Calculated properties

Calculations on an isolated pair of neutral Sr and Mo atoms (lowest electronic state found) with scalar-relativistic r2SCAN yield an energy spacing of the two most stable electronic configurations identified at an interatomic distance of 1.5 Å of 0.45 eV, an energy spacing of the two most stable electronic configurations identified at an interatomic distance of 1.6 Å of 0.70 eV, an energy spacing of the two most stable electronic configurations identified at an interatomic distance of 1.8 Å of 0.73 eV, an energy spacing of the two most stable electronic configurations identified at an interatomic distance of 2 Å of 0.07 eV, an energy spacing of the two most stable electronic configurations identified at an interatomic distance of 2.2 Å of 0.40 eV and an energy spacing of the two most stable electronic configurations identified at an interatomic distance of 2.4 Å of 0.37 eV. Calculations on an isolated W⁰–Pt⁰ atom pair (energetically lowest electronic state obtained) with scalar-relativistic r2SCAN yield an energy spacing of the two most stable electronic configurations identified at an interatomic distance of 0.45 Å of 0.02 eV, an energy spacing of the two most stable electronic configurations identified at an interatomic distance of 0.5 Å of 0.43 eV, an energy spacing of the two most stable electronic configurations identified at an interatomic distance of 0.6 Å of 0.43 eV, an energy spacing of the two most stable electronic configurations identified at an interatomic distance of 0.7 Å of 0.07 eV, an energy spacing of the two most stable electronic configurations identified at an interatomic distance of 0.8 Å of 0.41 eV and an energy spacing of the two most stable electronic configurations identified at an interatomic distance of 0.9 Å of 0.19 eV. With scalar-relativistic r2SCAN, we obtain for an isolated pair of neutral Al and Nb atoms (lowest electronic state found) an energy spacing of the two most stable electronic configurations identified at an interatomic distance of 2 Å of 0.06 eV, an energy spacing of the two most stable electronic configurations identified at an interatomic distance of 2.2 Å of 0.34 eV and an energy spacing of the two most stable electronic configurations identified at an interatomic distance of 2.4 Å of 0.54 eV. Calculations on an isolated pair of neutral Nb and Hf atoms (lowest electronic state found) with scalar-relativistic r2SCAN yield an energy spacing of the two most stable electronic configurations identified at an interatomic distance of 1.8 Å of 0.51 eV, an energy spacing of the two most stable electronic configurations identified at an interatomic distance of 2 Å of 0.39 eV and an energy spacing of the two most stable electronic configurations identified at an interatomic distance of 2.2 Å of 0.13 eV. With scalar-relativistic r2SCAN, we obtain for an isolated Zn⁰–Ta⁰ atom pair (energetically lowest electronic state obtained) an energy spacing of the two most stable electronic configurations identified at an interatomic distance of 0.35 Å of 0.82 eV, an energy spacing of the two most stable electronic configurations identified at an interatomic distance of 0.5 Å of 0.64 eV, an energy spacing of the two most stable electronic configurations identified at an interatomic distance of 0.7 Å of 0.51 eV, an energy spacing of the two most stable electronic configurations identified at an interatomic distance of 0.8 Å of 0.47 eV, an energy spacing of the two most stable electronic configurations identified at an interatomic distance of 0.9 Å of 0.09 eV and an energy spacing of the two most stable electronic configurations identified at an interatomic distance of 1 Å of 0.25 eV. Calculations on an isolated pair of neutral Ba and Hf atoms (lowest electronic state found) with scalar-relativistic r2SCAN yield an energy spacing of the two most stable electronic configurations identified at an interatomic distance of 2 Å of 0.11 eV, an energy spacing of the two most stable electronic configurations identified at an interatomic distance of 2.2 Å of 0.20 eV, an energy spacing of the two most stable electronic configurations identified at an interatomic distance of 2.4 Å of 0.19 eV and an energy spacing of the two most stable electronic configurations identified at an interatomic distance of 2.6 Å of 0.26 eV. Calculations on an isolated pair of neutral K and Fe atoms (lowest electronic state found) with scalar-relativistic r2SCAN yield an energy spacing of the two most stable electronic configurations identified at an interatomic distance of 0.3 Å of 0.88 eV, an energy spacing of the two most stable electronic configurations identified at an interatomic distance of 0.4 Å of 0.88 eV, an energy spacing of the two most stable electronic configurations identified at an interatomic distance of 0.45 Å of 0.62 eV, an energy spacing of the two most stable electronic configurations identified at an interatomic distance of 0.5 Å of 0.41 eV, an energy spacing of the two most stable electronic configurations identified at an interatomic distance of 1 Å of 0.33 eV and an energy spacing of the two most stable electronic configurations identified at an interatomic distance of 1.1 Å of 0.38 eV. With scalar-relativistic r2SCAN, we obtain for an isolated pair of neutral O and Ge atoms (lowest electronic state found) an energy spacing of the two most stable electronic configurations identified at an interatomic distance of 0.7 Å of 0.63 eV and an energy spacing of the two most stable electronic configurations identified at an interatomic distance of 0.8 Å of 0.03 eV.